Relaxed structures from a DFT study of Ta(CH3OH)(CH3O)3(NH) adsorbed on N-terminated ε-TaN(10-11)

They can include metastable forms and reference structures, such as a clean host or a free molecule. Learned potentials proposed many of the starting structures, and made any amorphous part.

A slab (C4H14N85O4Ta85), relaxed in rev-vdW-DF2 with the first 98 atoms held:
192
Lattice="14.9646 0 0 -5.2147 13.088 0 0 0 27.5" pbc="T T F"
N 11.251 1.442 6
N 1.955 3.312 6
N 7.623 5.182 6
N -1.673 7.051 6
N 3.996 8.921 6
N 9.664 10.791 6
N 0.368 12.661 6
Ta 7.607 0.112 6.553
Ta 13.276 1.981 6.553
Ta 3.98 3.851 6.553
Ta 9.648 5.721 6.553
Ta 0.352 7.59 6.553
Ta 6.02 9.46 6.553
Ta -3.276 11.33 6.553
N 3.023 0.073 6.961
Ta 1.599 1.541 6.961
N 8.692 1.943 6.961
Ta 7.267 3.411 6.961
N -0.604 3.812 6.961
Ta -2.029 5.281 6.961
N 5.064 5.682 6.961
Ta 3.64 7.15 6.961
N 10.732 7.552 6.961
Ta 9.308 9.02 6.961
N 1.436 9.422 6.961
Ta 0.012 10.89 6.961
N 7.105 11.291 6.961
Ta 5.68 12.76 6.961
Ta 4.886 1.101 7.369
Ta 10.555 2.971 7.369
Ta 1.259 4.841 7.369
Ta 6.927 6.711 7.369
Ta -2.369 8.58 7.369
Ta 3.3 10.45 7.369
Ta 8.968 12.32 7.369
N -0.182 1.239 7.922
N 5.487 3.109 7.922
N 11.155 4.979 7.922
N 1.859 6.848 7.922
N 7.527 8.718 7.922
N -1.769 10.588 7.922
N 3.9 12.457 7.922
N 6.716 0.673 8.447
N 12.385 2.542 8.447
N 3.089 4.412 8.447
N 8.757 6.282 8.447
N -0.539 8.151 8.447
N 5.129 10.021 8.447
N -4.167 11.891 8.447
Ta 8.741 1.212 9
Ta -0.555 3.081 9
Ta 5.113 4.951 9
Ta 10.782 6.821 9
Ta 1.486 8.69 9
Ta 7.154 10.56 9
Ta -2.142 12.43 9
Ta 12.029 0.772 9.408
N 4.157 1.173 9.408
Ta 2.733 2.641 9.408
N 9.826 3.043 9.408
Ta 8.401 4.511 9.408
N 0.529 4.912 9.408
Ta -0.895 6.381 9.408
N 6.198 6.782 9.408
Ta 4.773 8.251 9.408
N -3.098 8.652 9.408
Ta 10.442 10.12 9.408
N 2.57 10.521 9.408
Ta 1.146 11.99 9.408
N 8.239 12.391 9.408
Ta 0.352 0.332 9.816
Ta 6.02 2.201 9.816
Ta 11.689 4.071 9.816
Ta 2.393 5.941 9.816
Ta 8.061 7.811 9.816
Ta -1.235 9.68 9.816
Ta 4.433 11.55 9.816
N 10.248 0.469 10.369
N 0.952 2.339 10.369
N 6.62 4.209 10.369
N 12.289 6.078 10.369
N 2.993 7.948 10.369
N 8.661 9.818 10.369
N -0.635 11.688 10.369
N 7.85 1.772 10.894
N -1.446 3.642 10.894
N 4.223 5.512 10.894
N 9.891 7.382 10.894
N 0.595 9.251 10.894
N 6.263 11.121 10.894
N -3.033 12.991 10.894
Ta 4.206 0.442 11.447
Ta 9.875 2.312 11.447
Ta 0.579 4.181 11.447
Ta 6.247 6.051 11.447
Ta -3.049 7.921 11.447
Ta 2.619 9.79 11.447
Ta 8.288 11.66 11.447
N 10.951 4.147 11.849
N 1.664 6.005 11.849
Ta 0.245 7.473 11.848
N 14.592 0.398 11.861
Ta 13.188 1.874 11.857
N 5.304 2.267 11.86
Ta 3.893 3.737 11.852
Ta 9.548 5.619 11.869
N 7.335 7.875 11.851
Ta 5.92 9.343 11.851
N -1.959 9.744 11.858
Ta -3.373 11.216 11.851
N 3.711 11.606 11.851
Ta 2.299 13.08 11.853
Ta 1.488 1.435 12.277
Ta 7.156 3.314 12.28
Ta 12.829 5.163 12.298
Ta 3.529 7.038 12.262
Ta 9.19 8.918 12.262
Ta -0.103 10.78 12.265
Ta 5.567 12.639 12.256
N 11.386 1.564 12.78
N 2.106 3.446 12.785
N 7.767 5.311 12.814
N -1.543 7.18 12.796
N 4.134 9.05 12.792
N 9.803 10.93 12.793
N 0.508 12.795 12.796
N 3.314 0.961 13.333
N 5.342 6.57 13.331
N 11.007 8.455 13.311
N 1.712 10.312 13.333
N 7.391 12.181 13.329
N 8.954 2.81 13.384
N -0.304 4.682 13.379
Ta 5.387 1.614 13.933
Ta 10.98 3.409 13.88
Ta 1.768 5.341 13.92
Ta 7.41 7.207 13.921
Ta -1.868 9.075 13.937
Ta 3.793 10.942 13.932
Ta 9.471 12.839 13.941
Ta 8.557 0.979 14.25
N 6.442 3.44 14.338
Ta 4.936 4.783 14.277
Ta 10.613 6.734 14.314
N 2.813 7.157 14.32
Ta 1.31 8.506 14.254
N 8.468 9.04 14.318
Ta 6.972 10.386 14.271
N -0.831 10.91 14.319
Ta -2.332 12.258 14.273
N 4.864 12.728 14.325
N 0.833 1.542 14.38
Ta -0.675 2.925 14.394
N 12.078 5.259 14.371
Ta 11.934 0.697 14.567
Ta 2.669 2.609 14.588
Ta 4.694 8.218 14.596
Ta 10.368 10.085 14.589
Ta 1.068 11.957 14.59
Ta 8.325 4.472 14.673
Ta -0.94 6.323 14.677
N 8.818 6.37 15.149
N -0.416 8.208 15.15
N 6.805 0.697 15.155
N 12.375 2.549 15.217
N 3.177 4.443 15.165
N 5.218 10.037 15.162
N -4.082 11.911 15.167
N 10.084 3.879 15.832
H 9.869 2.969 16.271
Ta 12.288 4.242 16.286
O -0.682 3.319 16.542
O -1.399 5.884 16.652
H 9.977 5.939 16.725
O 10.933 6.214 16.743
H 13.915 1.439 17.386
H 0.655 1.982 17.389
H -2.894 7.795 17.414
C -0.389 2.318 17.514
H 0.328 5.406 17.712
C 11.149 7.28 17.703
H 10.3 7.977 17.651
C -0.541 6.077 17.787
H -0.205 7.124 17.786
O 12.012 3.833 18.164
H -0.527 2.731 18.525
H 9.976 3.985 18.599
H -1.104 5.851 18.704
H 11.236 6.85 18.711
C 10.941 3.718 19.069
H 10.872 2.681 19.439
H 11.103 4.379 19.938

A slab (C4H14N85O4Ta85), relaxed in rev-vdW-DF2 with the first 98 atoms held:
192
Lattice="14.9646 0 0 -5.2147 13.088 0 0 0 27.5" pbc="T T F"
N 11.251 1.442 6
N 1.955 3.312 6
N 7.623 5.182 6
N -1.673 7.051 6
N 3.996 8.921 6
N 9.664 10.791 6
N 0.368 12.661 6
Ta 7.607 0.112 6.553
Ta 13.276 1.981 6.553
Ta 3.98 3.851 6.553
Ta 9.648 5.721 6.553
Ta 0.352 7.59 6.553
Ta 6.02 9.46 6.553
Ta -3.276 11.33 6.553
N 3.023 0.073 6.961
Ta 1.599 1.541 6.961
N 8.692 1.943 6.961
Ta 7.267 3.411 6.961
N -0.604 3.812 6.961
Ta -2.029 5.281 6.961
N 5.064 5.682 6.961
Ta 3.64 7.15 6.961
N 10.732 7.552 6.961
Ta 9.308 9.02 6.961
N 1.436 9.422 6.961
Ta 0.012 10.89 6.961
N 7.105 11.291 6.961
Ta 5.68 12.76 6.961
Ta 4.886 1.101 7.369
Ta 10.555 2.971 7.369
Ta 1.259 4.841 7.369
Ta 6.927 6.711 7.369
Ta -2.369 8.58 7.369
Ta 3.3 10.45 7.369
Ta 8.968 12.32 7.369
N -0.182 1.239 7.922
N 5.487 3.109 7.922
N 11.155 4.979 7.922
N 1.859 6.848 7.922
N 7.527 8.718 7.922
N -1.769 10.588 7.922
N 3.9 12.457 7.922
N 6.716 0.673 8.447
N 12.385 2.542 8.447
N 3.089 4.412 8.447
N 8.757 6.282 8.447
N -0.539 8.151 8.447
N 5.129 10.021 8.447
N -4.167 11.891 8.447
Ta 8.741 1.212 9
Ta -0.555 3.081 9
Ta 5.113 4.951 9
Ta 10.782 6.821 9
Ta 1.486 8.69 9
Ta 7.154 10.56 9
Ta -2.142 12.43 9
Ta 12.029 0.772 9.408
N 4.157 1.173 9.408
Ta 2.733 2.641 9.408
N 9.826 3.043 9.408
Ta 8.401 4.511 9.408
N 0.529 4.912 9.408
Ta -0.895 6.381 9.408
N 6.198 6.782 9.408
Ta 4.773 8.251 9.408
N -3.098 8.652 9.408
Ta 10.442 10.12 9.408
N 2.57 10.521 9.408
Ta 1.146 11.99 9.408
N 8.239 12.391 9.408
Ta 0.352 0.332 9.816
Ta 6.02 2.201 9.816
Ta 11.689 4.071 9.816
Ta 2.393 5.941 9.816
Ta 8.061 7.811 9.816
Ta -1.235 9.68 9.816
Ta 4.433 11.55 9.816
N 10.248 0.469 10.369
N 0.952 2.339 10.369
N 6.62 4.209 10.369
N 12.289 6.078 10.369
N 2.993 7.948 10.369
N 8.661 9.818 10.369
N -0.635 11.688 10.369
N 7.85 1.772 10.894
N -1.446 3.642 10.894
N 4.223 5.512 10.894
N 9.891 7.382 10.894
N 0.595 9.251 10.894
N 6.263 11.121 10.894
N -3.033 12.991 10.894
Ta 4.206 0.442 11.447
Ta 9.875 2.312 11.447
Ta 0.579 4.181 11.447
Ta 6.247 6.051 11.447
Ta -3.049 7.921 11.447
Ta 2.619 9.79 11.447
Ta 8.288 11.66 11.447
Ta 13.183 1.866 11.849
N 1.665 6.009 11.85
Ta 0.249 7.475 11.85
Ta -3.378 11.219 11.844
Ta 7.503 0.005 11.863
N 14.6 0.398 11.86
N 5.286 2.265 11.853
Ta 3.88 3.739 11.854
N 10.958 4.136 11.856
Ta 9.543 5.604 11.854
N 7.337 7.869 11.858
Ta 5.93 9.345 11.852
N -1.965 9.749 11.854
N 3.706 11.624 11.856
Ta 1.49 1.432 12.281
Ta 7.156 3.291 12.272
Ta 12.817 5.166 12.266
Ta 3.523 7.052 12.262
Ta 9.194 8.905 12.267
Ta -0.098 10.785 12.26
Ta 5.576 12.654 12.261
N 11.4 1.578 12.786
N 2.087 3.449 12.786
N 7.756 5.309 12.8
N -1.538 7.177 12.789
N 4.145 9.063 12.79
N 9.809 10.921 12.793
N 0.508 12.799 12.816
N 8.981 2.824 13.343
N -0.331 4.705 13.332
N 5.342 6.591 13.316
N 11.01 8.432 13.331
N 1.727 10.3 13.329
N 7.391 12.18 13.336
N 3.303 0.938 13.431
Ta 5.371 1.596 13.918
Ta 11.04 3.461 13.931
Ta 1.747 5.345 13.924
Ta 7.418 7.204 13.936
Ta -1.889 9.072 13.92
Ta 3.808 10.957 13.924
Ta 9.472 12.818 13.935
Ta 4.944 4.818 14.236
Ta 8.564 1.044 14.299
N 0.752 1.566 14.334
Ta -0.746 2.918 14.273
N 6.406 3.409 14.313
N 12.093 5.288 14.323
Ta 10.596 6.637 14.27
N 2.806 7.18 14.316
Ta 1.297 8.508 14.262
N 8.477 9.023 14.33
Ta 6.987 10.383 14.271
N -0.814 10.852 14.292
N 4.841 12.788 14.314
Ta -2.253 12.238 14.438
Ta 11.95 0.746 14.594
Ta 2.592 2.62 14.633
Ta 8.334 4.461 14.615
Ta -0.977 6.35 14.593
Ta 4.704 8.228 14.594
Ta 10.363 10.085 14.592
Ta 1.073 11.853 14.637
N 3.193 4.504 15.116
N 12.474 2.567 15.169
N 8.849 6.287 15.168
N -0.461 8.171 15.157
N 5.231 10.054 15.155
N -4.13 11.89 15.175
N 6.802 0.696 15.295
N 4.259 2.086 15.836
H 4.589 2.966 16.266
O -1.841 12.762 16.483
H 7.356 2.385 16.606
Ta 5.303 0.598 16.739
O 0.704 11.71 16.706
H -0.839 10.338 17.038
H -3.794 12.674 17.167
H 0.824 9.752 17.332
O 6.723 2.154 17.359
C 0.147 10.611 17.441
C -2.801 12.952 17.542
H 6.072 4.095 17.825
H 2.412 0.921 17.858
C 6.581 3.24 18.299
H -2.535 12.317 18.4
H 0.066 10.898 18.499
O 5.035 0.588 18.647
H 7.577 3.545 18.646
H 5.984 2.86 19.134
C 4.694 0.242 19.961
H -0.776 12.259 20.047
H 3.82 0.828 20.294
H 5.536 0.451 20.642

A slab (C4H14N85O4Ta85), relaxed in rev-vdW-DF2 with the first 98 atoms held:
192
Lattice="14.9646 0 0 -5.2147 13.088 0 0 0 27.5" pbc="T T F"
N 11.251 1.442 6
N 1.955 3.312 6
N 7.623 5.182 6
N -1.673 7.051 6
N 3.996 8.921 6
N 9.664 10.791 6
N 0.368 12.661 6
Ta 7.607 0.112 6.553
Ta 13.276 1.981 6.553
Ta 3.98 3.851 6.553
Ta 9.648 5.721 6.553
Ta 0.352 7.59 6.553
Ta 6.02 9.46 6.553
Ta -3.276 11.33 6.553
N 3.023 0.073 6.961
Ta 1.599 1.541 6.961
N 8.692 1.943 6.961
Ta 7.267 3.411 6.961
N -0.604 3.812 6.961
Ta -2.029 5.281 6.961
N 5.064 5.682 6.961
Ta 3.64 7.15 6.961
N 10.732 7.552 6.961
Ta 9.308 9.02 6.961
N 1.436 9.422 6.961
Ta 0.012 10.89 6.961
N 7.105 11.291 6.961
Ta 5.68 12.76 6.961
Ta 4.886 1.101 7.369
Ta 10.555 2.971 7.369
Ta 1.259 4.841 7.369
Ta 6.927 6.711 7.369
Ta -2.369 8.58 7.369
Ta 3.3 10.45 7.369
Ta 8.968 12.32 7.369
N -0.182 1.239 7.922
N 5.487 3.109 7.922
N 11.155 4.979 7.922
N 1.859 6.848 7.922
N 7.527 8.718 7.922
N -1.769 10.588 7.922
N 3.9 12.457 7.922
N 6.716 0.673 8.447
N 12.385 2.542 8.447
N 3.089 4.412 8.447
N 8.757 6.282 8.447
N -0.539 8.151 8.447
N 5.129 10.021 8.447
N -4.167 11.891 8.447
Ta 8.741 1.212 9
Ta -0.555 3.081 9
Ta 5.113 4.951 9
Ta 10.782 6.821 9
Ta 1.486 8.69 9
Ta 7.154 10.56 9
Ta -2.142 12.43 9
Ta 12.029 0.772 9.408
N 4.157 1.173 9.408
Ta 2.733 2.641 9.408
N 9.826 3.043 9.408
Ta 8.401 4.511 9.408
N 0.529 4.912 9.408
Ta -0.895 6.381 9.408
N 6.198 6.782 9.408
Ta 4.773 8.251 9.408
N -3.098 8.652 9.408
Ta 10.442 10.12 9.408
N 2.57 10.521 9.408
Ta 1.146 11.99 9.408
N 8.239 12.391 9.408
Ta 0.352 0.332 9.816
Ta 6.02 2.201 9.816
Ta 11.689 4.071 9.816
Ta 2.393 5.941 9.816
Ta 8.061 7.811 9.816
Ta -1.235 9.68 9.816
Ta 4.433 11.55 9.816
N 10.248 0.469 10.369
N 0.952 2.339 10.369
N 6.62 4.209 10.369
N 12.289 6.078 10.369
N 2.993 7.948 10.369
N 8.661 9.818 10.369
N -0.635 11.688 10.369
N 7.85 1.772 10.894
N -1.446 3.642 10.894
N 4.223 5.512 10.894
N 9.891 7.382 10.894
N 0.595 9.251 10.894
N 6.263 11.121 10.894
N -3.033 12.991 10.894
Ta 4.206 0.442 11.447
Ta 9.875 2.312 11.447
Ta 0.579 4.181 11.447
Ta 6.247 6.051 11.447
Ta -3.049 7.921 11.447
Ta 2.619 9.79 11.447
Ta 8.288 11.66 11.447
N 5.29 2.268 11.844
N 10.957 4.139 11.842
Ta 5.924 9.344 11.85
Ta 7.515 0 11.854
N 14.598 0.397 11.858
Ta 13.186 1.868 11.85
Ta 3.878 3.742 11.86
Ta 9.535 5.604 11.86
N 1.668 6.005 11.855
Ta 0.258 7.474 11.855
N 7.339 7.872 11.855
N -1.954 9.737 11.854
Ta -3.367 11.21 11.853
N 3.707 11.614 11.855
Ta 1.484 1.441 12.269
Ta 7.157 3.291 12.297
Ta 12.825 5.17 12.265
Ta 3.518 7.052 12.263
Ta 9.197 8.909 12.265
Ta -0.095 10.771 12.265
Ta 5.571 12.648 12.267
N 11.398 1.575 12.782
N 2.092 3.445 12.8
N 7.754 5.298 12.837
N -1.53 7.183 12.794
N 4.136 9.061 12.793
N 9.805 10.925 12.795
N 0.505 12.782 12.783
N -0.325 4.704 13.335
N 5.34 6.601 13.31
N 11.011 8.437 13.337
N 1.721 10.317 13.338
N 7.388 12.176 13.332
N 3.282 0.934 13.374
N 9 2.835 13.383
Ta 5.329 1.523 13.87
Ta 11.065 3.477 13.901
Ta 1.746 5.334 13.935
Ta 7.425 7.218 13.928
Ta -1.87 9.077 13.935
Ta 3.791 10.956 13.939
Ta 9.461 12.829 13.932
Ta 4.908 4.836 14.227
Ta 8.602 1.019 14.327
N 0.759 1.562 14.329
Ta -0.733 2.918 14.271
N 6.369 3.388 14.348
N 12.109 5.29 14.322
Ta 10.6 6.631 14.259
N 2.811 7.165 14.329
Ta 1.312 8.52 14.277
N 8.474 9.037 14.32
Ta 6.969 10.384 14.272
N -0.792 10.876 14.332
Ta -2.322 12.197 14.252
N 4.862 12.769 14.33
Ta 11.977 0.746 14.578
Ta 2.619 2.593 14.642
Ta -0.973 6.353 14.599
Ta 4.7 8.222 14.594
Ta 10.366 10.09 14.589
Ta 1.082 11.967 14.589
Ta 8.317 4.459 14.75
N 12.467 2.58 15.162
N 3.194 4.482 15.169
N 8.858 6.333 15.155
N -0.443 8.173 15.164
N 5.22 10.052 15.163
N -4.08 11.919 15.154
N 6.75 0.744 15.314
N 4.337 1.968 15.786
O 8.532 2.474 15.984
H 4.169 1.013 16.152
Ta 6.267 2.597 16.343
O 7.317 4.427 16.661
H 10.417 2.567 16.864
H 4.157 4.222 16.851
C 9.376 2.345 17.145
H 6.331 6.167 17.273
H 9.302 1.319 17.54
O 4.803 3.921 17.558
C 7.148 5.499 17.594
H 8.082 6.076 17.624
H 9.042 3.057 17.914
H 1.805 12.832 17.88
O 6.461 1.734 18.054
H 3.486 2.48 18.337
C 6.753 0.494 18.648
H 6.917 5.083 18.585
C 4.041 3.376 18.657
H 3.342 4.142 19.017
H 5.875 0.131 19.209
H 7.596 0.595 19.352
H 4.752 3.108 19.445

A slab (C4H14N85O4Ta85), relaxed in rev-vdW-DF2 with the first 98 atoms held:
192
Lattice="14.9646 0 0 -5.2147 13.088 0 0 0 27.5" pbc="T T F"
N 11.251 1.442 6
N 1.955 3.312 6
N 7.623 5.182 6
N -1.673 7.051 6
N 3.996 8.921 6
N 9.664 10.791 6
N 0.368 12.661 6
Ta 7.607 0.112 6.553
Ta 13.276 1.981 6.553
Ta 3.98 3.851 6.553
Ta 9.648 5.721 6.553
Ta 0.352 7.59 6.553
Ta 6.02 9.46 6.553
Ta -3.276 11.33 6.553
N 3.023 0.073 6.961
Ta 1.599 1.541 6.961
N 8.692 1.943 6.961
Ta 7.267 3.411 6.961
N -0.604 3.812 6.961
Ta -2.029 5.281 6.961
N 5.064 5.682 6.961
Ta 3.64 7.15 6.961
N 10.732 7.552 6.961
Ta 9.308 9.02 6.961
N 1.436 9.422 6.961
Ta 0.012 10.89 6.961
N 7.105 11.291 6.961
Ta 5.68 12.76 6.961
Ta 4.886 1.101 7.369
Ta 10.555 2.971 7.369
Ta 1.259 4.841 7.369
Ta 6.927 6.711 7.369
Ta -2.369 8.58 7.369
Ta 3.3 10.45 7.369
Ta 8.968 12.32 7.369
N -0.182 1.239 7.922
N 5.487 3.109 7.922
N 11.155 4.979 7.922
N 1.859 6.848 7.922
N 7.527 8.718 7.922
N -1.769 10.588 7.922
N 3.9 12.457 7.922
N 6.716 0.673 8.447
N 12.385 2.542 8.447
N 3.089 4.412 8.447
N 8.757 6.282 8.447
N -0.539 8.151 8.447
N 5.129 10.021 8.447
N -4.167 11.891 8.447
Ta 8.741 1.212 9
Ta -0.555 3.081 9
Ta 5.113 4.951 9
Ta 10.782 6.821 9
Ta 1.486 8.69 9
Ta 7.154 10.56 9
Ta -2.142 12.43 9
Ta 12.029 0.772 9.408
N 4.157 1.173 9.408
Ta 2.733 2.641 9.408
N 9.826 3.043 9.408
Ta 8.401 4.511 9.408
N 0.529 4.912 9.408
Ta -0.895 6.381 9.408
N 6.198 6.782 9.408
Ta 4.773 8.251 9.408
N -3.098 8.652 9.408
Ta 10.442 10.12 9.408
N 2.57 10.521 9.408
Ta 1.146 11.99 9.408
N 8.239 12.391 9.408
Ta 0.352 0.332 9.816
Ta 6.02 2.201 9.816
Ta 11.689 4.071 9.816
Ta 2.393 5.941 9.816
Ta 8.061 7.811 9.816
Ta -1.235 9.68 9.816
Ta 4.433 11.55 9.816
N 10.248 0.469 10.369
N 0.952 2.339 10.369
N 6.62 4.209 10.369
N 12.289 6.078 10.369
N 2.993 7.948 10.369
N 8.661 9.818 10.369
N -0.635 11.688 10.369
N 7.85 1.772 10.894
N -1.446 3.642 10.894
N 4.223 5.512 10.894
N 9.891 7.382 10.894
N 0.595 9.251 10.894
N 6.263 11.121 10.894
N -3.033 12.991 10.894
Ta 4.206 0.442 11.447
Ta 9.875 2.312 11.447
Ta 0.579 4.181 11.447
Ta 6.247 6.051 11.447
Ta -3.049 7.921 11.447
Ta 2.619 9.79 11.447
Ta 8.288 11.66 11.447
N 14.589 0.4 11.85
Ta 13.173 1.866 11.85
Ta 9.546 5.609 11.844
Ta 5.928 9.345 11.849
N 5.297 2.26 11.858
Ta 3.889 3.736 11.852
N 10.959 4.14 11.854
N 1.665 6.015 11.856
Ta 0.248 7.484 11.864
N 7.345 7.877 11.86
N -1.97 9.744 11.853
Ta -3.376 11.218 11.854
N 3.703 11.614 11.856
Ta 2.287 13.082 11.854
Ta 1.482 1.443 12.262
Ta 7.153 3.296 12.267
Ta 12.825 5.176 12.26
Ta 3.535 7.045 12.261
Ta 9.199 8.911 12.281
Ta -0.1 10.77 12.272
Ta 5.562 12.645 12.266
N 11.386 1.568 12.789
N 2.104 3.454 12.79
N 7.768 5.312 12.793
N -1.533 7.189 12.817
N 4.145 9.056 12.786
N 9.797 10.927 12.786
N 0.5 12.788 12.8
N 3.301 0.983 13.316
N 8.97 2.823 13.331
N -0.314 4.691 13.329
N 5.35 6.571 13.336
N 1.725 10.302 13.343
N 7.378 12.183 13.332
N 11.012 8.417 13.43
Ta 5.377 1.595 13.936
Ta 11.035 3.463 13.919
Ta 1.768 5.348 13.924
Ta 7.432 7.209 13.935
Ta -1.885 9.076 13.917
Ta 3.785 10.94 13.931
Ta 9.456 12.824 13.924
Ta -2.312 12.297 14.236
Ta 8.556 1.028 14.27
N 0.765 1.571 14.316
Ta -0.744 2.899 14.262
N 6.437 3.413 14.33
Ta 4.946 4.774 14.271
N 12.11 5.242 14.292
N 2.801 7.179 14.314
Ta 1.309 8.523 14.3
N 8.461 9.044 14.334
Ta 6.963 10.397 14.273
N -0.85 10.888 14.313
N 4.837 12.767 14.323
Ta 10.671 6.629 14.438
Ta 11.947 0.741 14.593
Ta 2.663 2.618 14.594
Ta 8.323 4.476 14.592
Ta -0.968 6.243 14.638
Ta 4.694 8.225 14.594
Ta 10.301 10.099 14.634
Ta 1.079 11.94 14.615
N -4.063 11.982 15.116
N 6.809 0.678 15.168
N 12.463 2.562 15.156
N 3.19 4.445 15.155
N 8.795 6.282 15.177
N 5.219 10.046 15.169
N -0.455 8.175 15.297
N -2.997 9.564 15.836
H -2.668 10.445 16.265
O 11.09 7.153 16.481
H 0.098 9.875 16.605
O -1.336 6.098 16.709
Ta -1.948 8.077 16.737
H 12.093 4.704 16.982
H 9.151 7.016 17.195
H -1.216 4.15 17.365
C -1.912 4.998 17.43
O -0.535 9.639 17.357
C 10.136 7.345 17.547
H 10.098 8.412 17.824
H -1.188 11.581 17.816
C -0.69 10.723 18.297
H 10.442 6.757 18.424
H -2.055 5.295 18.479
O -2.201 8.029 18.647
H 0.301 11.026 18.661
H -1.301 10.344 19.121
C -2.208 7.588 19.975
H 11.929 6.878 20.157
H -1.257 7.088 20.226
H -2.339 8.445 20.659
